{"formula": "GeSiSn", "sg": "#8", "case": "-0.8% biaxial strain in the (001) plane", "xc": "GFN1-xTB (tight binding)", "energy difference ΔE with respect to the unstrained lattice [meV atom⁻¹]": 1.069, "average in-plane stress (tensile positive) [GPa]": -0.822}
{"formula": "Ga3AlO6", "sg": "Cm", "case": "+3% shear strain between [100] and [010]", "xc": "DFT (PBE)", "energy difference ΔE with respect to the unstrained lattice [meV atom⁻¹]": 2.872, "tangential stress [GPa]": 2.902}
{"formula": "HMoTi", "sg": "#8", "case": "-0.8% biaxial strain in the (100) plane", "xc": "MACE-MPA-0 (machine-learned potential)", "energy difference ΔE with respect to the unstrained lattice [meV atom⁻¹]": 1.465, "average in-plane stress (tensile positive) [GPa]": -2.487}
{"formula": "O6SnSr2Ti", "sg": "#87", "case": "-1.5% biaxial strain in the (100) plane, other dimensions held", "xc": "PET-MAD-S 1.6 (machine-learned potential)", "energy difference ΔE with respect to the unstrained lattice [meV atom⁻¹]": 7.670, "average in-plane stress (tensile positive) [GPa]": -6.719}
{"formula": "Ge7Si", "sg": "P3m1", "case": "-0.75% uniaxial strain along [11-20]", "xc": "DFT (r2SCAN)", "energy difference ΔE with respect to the unstrained lattice [meV atom⁻¹]": 0.595, "σ_uniaxial (tensile > 0) [GPa]": -1.107}
{"formula": "Ba3GeO5", "sg": "#140", "case": "+0.5% biaxial strain in the (001) plane", "xc": "rigid-ion Morse (force field)", "energy difference ΔE with respect to the unstrained lattice [meV atom⁻¹]": 0.232, "average in-plane stress (tensile positive) [GPa]": 0.419}
{"formula": "wurtzite gallium(III) antimonide", "case": "-2.4% uniaxial strain along [11-20]", "xc": "DFT (r2SCAN)", "energy difference ΔE with respect to the unstrained lattice [meV atom⁻¹]": 5.171, "σ_uniaxial (tensile > 0) [GPa]": -2.378}
{"formula": "InGaAl2O6", "sg": "R3", "case": "+0.8% uniaxial strain along [0001]", "xc": "SevenNet-l3i5 (machine-learned potential)", "energy difference ΔE with respect to the unstrained lattice [meV atom⁻¹]": 0.545, "σ_uniaxial (tensile > 0) [GPa]": 2.167}
{"formula": "ordered CdSe0.2Te0.8", "sg": "#160", "case": "-3.6% biaxial strain in the (0001) plane, other dimensions held", "xc": "PET-OMat-S (machine-learned potential)", "energy difference ΔE with respect to the unstrained lattice [meV atom⁻¹]": 25.98, "average in-plane stress (tensile positive) [GPa]": -3.549}
{"formula": "α-trimagnesium diantimonide", "case": "+1% biaxial strain in the (11-20) plane", "xc": "PET-OMat-S (machine-learned potential)", "energy difference ΔE with respect to the unstrained lattice [meV atom⁻¹]": 0.964, "average in-plane stress (tensile positive) [GPa]": 0.602}
{"formula": "YSeH", "sg": "P-6m2", "case": "+1.5% biaxial strain in the (0001) plane, other dimensions held", "xc": "PET-OMat-S (machine-learned potential)", "energy difference ΔE with respect to the unstrained lattice [meV atom⁻¹]": 5.196, "average in-plane stress (tensile positive) [GPa]": 3.162}
{"formula": "Br3CsCu2", "sg": "#63", "case": "-2.4% biaxial strain in the (001) plane", "xc": "DFT (PBE)", "energy difference ΔE with respect to the unstrained lattice [meV atom⁻¹]": 1.460, "average in-plane stress (tensile positive) [GPa]": -0.293}
{"formula": "AuAg2Cu2In7", "sg": "P2", "case": "-2% biaxial strain in the (001) plane", "xc": "DFT (PBEsol)", "remark": "doubtful", "energy difference ΔE with respect to the unstrained lattice [meV atom⁻¹]": 5.662}
{"formula": "Ta3W4", "sg": "#146", "case": "+3% shear strain between [1-100] and [11-20]", "xc": "PET-MAD-S 1.6 (machine-learned potential)", "energy difference ΔE with respect to the unstrained lattice [meV atom⁻¹]": 3.933, "tangential stress [GPa]": 2.589}
{"formula": "MoReSe4", "case": "freestanding sheet, -0.8% uniaxial strain in its plane, at right angles to a shortest lattice vector", "xc": "SevenNet-0 (machine-learned potential)", "energy difference ΔE with respect to the unstrained lattice [meV atom⁻¹]": 0.329, "uniaxial stress (tension positive) [N/m]": -0.399}
{"formula": "FeIn2S4 (iron diindium tetrasulfide)", "sg": "#227", "case": "+3.6% uniaxial strain along [001], other dimensions held", "xc": "PET-OMat-S (machine-learned potential)", "energy difference ΔE with respect to the unstrained lattice [meV atom⁻¹]": 7.839, "σ_uniaxial (tensile > 0) [GPa]": 3.056}